{"compound": "Al3Nb", "space_group": "I4/mmm", "system": "Ni at the Al position, Al site (2b) in the TiAl3-type structure", "method": "PBEsol", "remark": "it's magnetic in only some functionals", "local magnetic moment of the Ni defect atom along the cell's [μB]": 0.00}